Simulation summary

* pristine RuAl(110), Mo atom (in Cl2MoO2; bonded to 2 O and 2 Cl, and to 2 Ru of the surface) of reacted MoO2Cl2 (split into Cl2MoO (on Al and Ru) and O (on Al and Ru)), coverage 1.00 per nm²: r²SCAN ΔSCF on r²SCAN+rVV10 geometries (remark: not checked against measurements; other products may be lower; less sure for a transition metal in a compound) core-level Mo 3d5/2 binding-energy shift (relative to Mo bonded to 2 O and 2 Cl in gaseous MoO2Cl2, after adding the adsorbate-free surface's work function) -5.52 eV, initial-state part of the Mo 3d5/2 shift (relative to Mo bonded to 2 O and 2 Cl in gaseous MoO2Cl2, after adding the adsorbate-free surface's work function) -1.46 eV, final-state (screening) part of the Mo 3d5/2 shift (relative to Mo bonded to 2 O and 2 Cl in gaseous MoO2Cl2, after adding the adsorbate-free surface's work function) -4.06 eV
* gas-phase ligand exchange CuI + SiH3N(CH3)2 → Cu(N(CH3)2) + SiH3I: ωB97X-D3(BJ) reaction entropy at 298 K and 1 bar 4.6 J/(mol K), zero-point contribution to the reaction enthalpy -5.1 kJ/mol
* Cl-covered Si(001)-2×1, reaction SiCl2(g) + Cl* → SiCl3* (insertion in a surface bond) at a surface Ge atom next to Si, 2.36 nm² cell: transition-state theory on rev-vdW-DF2//r²SCAN+rVV10 (remark: not checked against measurements) log10 of the rate constant of crossing the barrier in s⁻¹ (from the adsorbed state, 800 °C) 10.6
* TiAlN₂ (space group #141), copper–vacancy pair moving on the nitrogen sublattice, an ordered alloy: RPBE on r²SCAN geometries (remark: the same calculation in r2SCAN missed its lab check; diffusion in real samples may be far faster) activation energy of diffusion with equilibrium vacancies (against N2) 5.50 eV
* B20 CoSi(001) / 7 atomic planes of Ti-terminated rock-salt TiN(111) / B20 CoSi(001) junction, listed from the bottom up, matched at 5:12:5 surface cells, strained by up to 2.4%, each crystal's close-packed rows turned from the last one's by 7° then 7°: r2SCAN (remark: this method missed its lab check; an idealized interface) work of adhesion (between the TiN and the upper CoSi) 3.91 J/m²
* reaction Ir(EtCp)(cod)(g) + AlH(CH3)2(g) → IrAl(s) + 17/7 cyclo[C(CCH2)CHCHCHCH](g) + 47/7 H2(g), cod: 1,5-cyclooctadiene: rev-vdW-DF2 (remark: this method missed its lab check, putting depositions too far uphill) electronic reaction energy 5.69 eV, reaction free energy with each gas at 1 bar (200 °C) -0.23 eV, reaction free energy with each gas at 1 bar (300 °C) -1.18 eV, reaction free energy with each gas at 1 bar (400 °C) -2.15 eV
* gas-phase dissociative electron attachment e⁻ + GaMe2(NH3) → GaMe2⁻ + NH3: B2GP-PLYP-D3(BJ)//ωB97X-D3(BJ) (remark: not checked against measurements) thermochemical threshold energy at 0 K -0.38 eV
* hydroxylated α-Al₂O₃(0001) surface (15.3 bridging OH nm⁻²), reaction O-H* + (O)2MoCl3* → (O)3MoCl2* + HCl (later ligand exchange; following O-H* + MoCl5 → O-MoCl4* + HCl and then O-H* + O-MoCl4* → (O)2MoCl3* + HCl; the grafted Mo is bonded to two O and one OH of the surface), 1.37 nm² cell: r²SCAN+rVV10 length of the new Mo-O bond in the product 1.88 Å
* unimolecular decomposition Mo(CO)₃⁻ → CO + Mo(CO)₂⁻ in vacuum: ωB97M-V//ωB97X-D3(BJ) (remark: not checked against measurements) dissociation energy at 0 K 2.35 eV
* non-polar orthorhombic Hf₀.₅Zr₀.₅O₂ (space group Pbcn) co-doped with 12.5 cat.% In and 12.5 cat.% Ta, stress-free, one quasi-random Hf12Zr12In4Ta4O64 cell: r²SCAN+rVV10 (remark: not checked against measurements) shortest edge of the pseudocubic cell 4.916 Å, middle edge of the pseudocubic cell 5.206 Å, longest edge of the pseudocubic cell 5.717 Å
* HfF₄ surface with (100) orientation, reaction Hf* + F* + H2(g) → HfH* + HF(g) at a top Hf atom (originally bonded to 6 F), 1.52 nm² cell: r²SCAN+rVV10 (remark: not checked against measurements) reaction energy of the ligand's uptake 2.36 eV
* InGaZnO₄:F (R3m, 6.25% substitution on the O site, [F] = 3.1×10²¹ cm⁻³), crystal with Ga and Zn in separate layers, periodic array of neutral dopants, site beside 1 Ga and 3 Zn, at the undoped r2SCAN lattice, site symmetry 3m, no spin-orbit coupling: r2SCAN (remark: not checked against measurements; another form is close in energy, and other methods may prefer it) Fermi level above the conduction band edge (undoped host with as many electrons in rigid bands) 1.979 eV, density of states at the Fermi level (undoped host with as many electrons in rigid bands) 3.4e+21 per eV per cm³
* dissociative electron attachment to gas-phase Sb(CF₃) giving CF₃⁻ and Sb: PBE0-D3(BJ)//ωB97X-D3(BJ) (remark: not checked against measurements) thermochemical threshold energy at 0 K 0.50 eV
* bare Mo(110) slab, reaction [C5H7O2]* + Ru(tmm)(CO)3 → [C5H7O2]Ru(tmm)(CO)2* + CO (Ru(tmm)(CO)3 = tricarbonyl(trimethylenemethane)ruthenium) at a full inhibitor layer of acetylacetone (enol) (bound by Hacac → C5H7O2* + ½ H2; 3.3 per nm²), less one molecule per cell,, 1.54 nm² cell: r²SCAN+rVV10 (remark: not checked against measurements) reaction energy (from the separated reactants to the adsorbed products) -0.39 eV, reaction energy (from the separated reactants to the separated products) -0.25 eV
* thermal ALD of RuSi on Ru/Si-terminated CsCl-type RuSi(110) from Ru(Me-amd)2(CO)2, then SiH3CH3, doses: 10 Pa for 2 s then 100 Pa for 10 s, with 5 s purges, Me-amd: N,N'-dimethylacetamidinate: a mean-field microkinetic model on rev-vdW-DF2 (worse than guessing on published processes) (remark: this model missed its lab check; growth from the precursor alone may be false; the model has no sink for the precursor's carbon, so any that stays limits growth; no growth of RuSi, with solid C favoured; that may be false, as this functional puts deposition too far uphill; not yet steady) net Ru growth per cycle (100 °C) 0.00 atoms/nm², net Si growth per cycle (100 °C) 0.0066 atoms/nm²
* amorphous HfO₂ surface with an OH density of 6.7 nm⁻², reaction O-H* + Ru(dmbd)(CO)3 → O-Ru(CO)3(dmbd·H)* (Ru(dmbd)(CO)3 = tricarbonyl(2,3-dimethylbutadiene)ruthenium), 1.19 nm² cell, gas at 10 Pa: transition-state theory on optB88-vdW//r²SCAN+rVV10 (remark: r2SCAN+rVV10 missed its lab check on sticking probabilities; a lower path may exist; one patch of a glass that a learned potential made; the product can fall back, so it assumes a further step that takes 1 s; with estimated vibrations) log10 of the net rate per site in s⁻¹, ignoring competing reactions (150 °C) -12.1, log10 of the net rate per site in s⁻¹, ignoring competing reactions (250 °C) -12.5, log10 of the net rate per site in s⁻¹, ignoring competing reactions (350 °C) -12.8, log10 of the net rate per site in s⁻¹, ignoring competing reactions (450 °C) -13.0